Computed values

formula & method & energy referenced to the starting point [eV] \\
\hline
HfO2: polar orthorhombic HfO2 with 5 H added, in charge state +1, structure 0f5d87 & PBEsol & 0.20 \\
Si: silicon with 2 B added and 3 Si removed, in charge state −2, structure 633730 & PBEsol & -0.40 \\
GaN: GaN with 1 F, 1 N and 1 Si added, and 1 Ga removed, structure dc94a6 & PBEsol & -1.22 \\
Al2O3: the α-Al2O3(0001) surface with 2 F and 2 H added, structure cd1e98 & r²SCAN & -0.39 \\